Substitutional carbon on the oxygen site in α-quartz SiO2 (charge 0, C1 symmetry, atom: the defect's C, with 2 Si as neighbours) was studied in r²SCAN, where its Si-C-Si angle equals 143 °.